Computed values

According to HSE, a sheet of GeInSbTe4 has a computed min. direct gap of 1.156 eV.